hydroxylated (101) face of α-cristobalite SiO₂ with 4.9 OH nm⁻² present as single silanols, band of the O-H stretch of hydrogen-bonded OH bonded to Si (the lower in wavenumber of 2 such; one mode per cell) at the reacting site after the step Hf-O-H* + ZnEt2 → Hf-O-ZnEt* + C2H6 (earlier: HfCl4 binds at O-H and loses Cl as HCl, then H2O replaces the grafted group's Cl with OH, releasing HCl (three times)), 1.6 nm² cell / r2SCAN+rVV10 (remark: the product may have lower forms) / avg. bond length (stretching bonds) 1.003 Å / bond-parallel Cartesian force constant k_∥ between the two bonded atoms 31.6 eV/Å² / H···O hydrogen-bond length 1.60 Å